Computed values

r2SCAN+rVV10 predicts that the monolayer antimonene/Bi(01-12) interface has a unrelaxed work of separation of 0.345 J/m², a spacing of 3.48 Å, a work function of the contact of 4.14 eV and a change of vacuum level on adding the sheet of 0.0382 eV.
r2SCAN+rVV10 with HSE06 band edges gives Fm-3m NaCl(100) on P63/mmc MnTe(10-12) a valence offset (film less substrate) of -4.37 eV and a conduction offset (film less substrate) of 1.25 eV.